Simulation summary

Within transition-state theory on r2SCAN+rVV10, the reaction Ru(chd)(CO)3 → Ru(chd)(CO)2* + CO (Ru(chd)(CO)3 = tricarbonyl(1,3-cyclohexadiene)ruthenium) on amorphous MoO3 slab with a surface OH density of 4.1 per nm², modeling the native oxide on molybdenum (1.46 nm² supercell, gas pressure 10 Pa) (remark: this method missed its lab check on sticking probabilities; an electron probably moves on adsorption; from a constrained structure, not a true saddle; one patch of a glass that a learned potential made; with estimated vibrations) is found to have an Arrhenius activation energy for reaction from the adsorbed state (250 °C) of 1.03 eV, a log10 of the prefactor of the reaction from the adsorbed state in s⁻¹ at 250 °C of 12.6 and a log10 of the rate constant from the adsorbed state in s⁻¹ at 250 °C of 2.7.

The reaction O-H* + RuCpEt(CO)2 → O-RuEt(CO)2* + CpH (RuCpEt(CO)2 = dicarbonyl(cyclopentadienyl)(ethyl)ruthenium) at a full inhibitor layer of (dimethylamino)trimethylsilane (bound by SiMe3(NMe2) + H* → SiC3H9* + C2H7N; 2.8 per nm²), less one molecule per cell, on amorphous SiO2 surface bearing 4.1 OH groups per nm² (1.45 nm² supercell, gas pressure 10 Pa) was studied in transition-state theory on r2SCAN+rVV10 (remark: not checked against measurements; one patch of a glass that a learned potential made; the slab has a lower form; with estimated vibrations), where its Arrhenius activation energy for reaction from the adsorbed state (250 °C) equals 1.57 eV, its log10 of the prefactor of the reaction from the adsorbed state in s⁻¹ at 250 °C equals 12.6, its log10 of the rate constant from the adsorbed state in s⁻¹ at 250 °C equals -2.6, its log10 kr (reverse reaction, kr in s⁻¹) at 250 °C equals 9.4, its Arrhenius desorption energy E_des of the gaseous product, T = 250 °C equals 0.90 eV and its log10 of the prefactor of desorption of the gaseous product in s⁻¹ at 250 °C equals 16.6.